Calculated properties

formula, symmetry, theory, result
tetragonal Cs2Rb2TeSe, "P4mm, no. 99", r2SCAN+rVV10, minimum Rb–Se interatomic distance 3.52 angstrom; minimum Rb–Te interatomic distance 3.63 angstrom; minimum Cs–Se interatomic distance 3.64 angstrom
rhombohedral RbTbO2, "R-3m, no. 166", DFT (r2SCAN), average QTAIM atomic volume of Rb 23.1 Å^3; average QTAIM atomic volume of Tb 14.4 Å^3; average QTAIM atomic volume of O 15.9 Å^3
orthorhombic dicesium chromium tetrachloride, "Cmce, no. 64", r2SCAN+U+rVV10, minimum Cr–Cl interatomic distance 2.40 angstrom; minimum Cs–Cl interatomic distance 3.45 angstrom
Ru5ZnAl6, Immm, DFT (r2SCAN), single-crystal elastic constant C44 132 GPa; single-crystal elastic constant C55 115 GPa; single-crystal elastic constant C66 110 GPa
orthorhombic Ru2AlGe, "Pmma, no. 51", DFT (r2SCAN), plasma energy ħω_p 5.88 eV; root-mean-square Fermi velocity 5.93 ×10⁵ m/s; ρ0 × λ 10.3 ×10⁻¹⁶ Ω m²; minimum plasma frequency 5.17 eV; highest plasma frequency ωp in any direction 6.28 eV; ρλ product along the best axis 9.36 ×10⁻¹⁶ Ω m²
hexagonal Mg4IrPdGe2, "P-6m2, no. 187", DFT (r2SCAN), "abs. cross section per particle volume (small sphere in water, 400–700 nm) 16 μm²/μm³; abs. cross section per particle volume (small sphere in water, 700–1350 nm) 5.4 μm²/μm³"
tetragonal YPt3B, "P4mm, no. 99", DFT (r2SCAN), colour parameter L* 83; CIELAB a* 2; b* (CIELAB color) 2; CIELAB chroma 3
hexagonal Pt2AsTe, "P-6m2, no. 187", DFT (r2SCAN), Fermi-level density of states g(EF) in the presence of SOC 0.58 per eV per atom
trigonal CaPtRhO6, "P-31c, no. 163", DFT (r2SCAN), EFG tensor eigenvalue Vzz for Ca -0.70 ×10²¹ V/m²; electric field gradient asymmetry η at the calcium nucleus 0.00; Ca NQCC (absolute value) 0.691 MHz; highest nuclear quadrupole resonance frequency of calcium 0.148 MHz; EFG tensor eigenvalue Vzz for Rh 2.52 ×10²¹ V/m²; electric field gradient asymmetry η at the rhodium nucleus 0.00
Rb3Ag2HP4O14, P-1, DFT (r2SCAN), average QTAIM atomic volume of Rb 25.2 Å^3; average QTAIM atomic volume of Ag 17.7 Å^3; average QTAIM atomic volume of H 1.1 Å^3; average QTAIM atomic volume of P 3.0 Å^3; average QTAIM atomic volume of O 16.6 Å^3
orthorhombic MgHgSnS4, "Imma, no. 74", DFT (r2SCAN), me* (DOS) 0.13 m_e; effective conduction band density of states (300 K) 1.2e+18 cm^-3; energy offset of the second conduction band from the first 0.63 eV; mh* 0.84 m_e; hole DOS mass mdh 3.6 m_e; 300 K effective density of valence-band states NV 1.7e+20 cm^-3
orthorhombic CaLa2PtAl3Ge2, "Amm2, no. 38", DFT (r2SCAN), plasma energy ħω_p 2.57 eV; root-mean-square Fermi velocity 3.45 ×10⁵ m/s; ρ0 × λ 28.1 ×10⁻¹⁶ Ω m²; minimum plasma frequency 2.37 eV; highest plasma frequency ωp in any direction 2.83 eV; ρλ product along the best axis 24.5 ×10⁻¹⁶ Ω m²